Computed values

## Co2SnBr6 in I4mm
r2SCAN+rVV10 results
mass per unit volume: 4.46 g/cm3
formation energy with respect to competing phases: 169 meV/atom
cohesive energy (E_coh): 2.99 eV/atom

## CoMg2H7 in Fm-3m, No. 225
r2SCAN results
total magnetic moment per atom: 0.00 μB per atom

## ZnAg4S3 in Pm, No. 6
r2SCAN+rVV10 results
heat of formation: -0.29 eV/atom

## MoMg3O6 in R3, No. 146
the RPA on formation and cohesion (on r2SCAN's orbitals) results
atomisation energy per atom within the random phase approximation (RPA): 5.12 eV/atom
RPA-calculated E_form: -2.61 eV/atom

## ZrTiCr2Ge2 in P4/nmm
PBEsol+DMFT at 600 K with a fixed double counting results
percentage of magnetic-ion-derived states at the poorer edge of the DMFT gap Eg, reported as 0 if Eg is zero or set by a wide band: 0.00 %

## IrI2Br2 in P-1, No. 2, spin polarisation off
r2SCAN+rVV10 results
mass per unit volume: 6.42 g/cm3
cohesive energy (E_coh): 2.95 eV/atom

## TaHf3PaCa3O14 in R-3m, No. 166
r2SCAN results
total magnetic moment per atom: 0.00 μB per atom

## TiZr3B8 in Pmmm, No. 47
r2SCAN results
shear modulus: 239 GPa
elastic modulus: 542 GPa

## V2IrO6 in Cmmm, No. 65
r2SCAN results
shear modulus: 91 GPa
elastic modulus: 243 GPa

## Nb3In in P2/m
r2SCAN results
heat of formation: -0.02 eV/atom

## (10-17) Mg2NF surface in R-3m, No. 166
r2SCAN results
E_surf: 0.82 J m-2

## Ta5B3 in P2/m
r2SCAN results
V/N: 13.1 Å^3/atom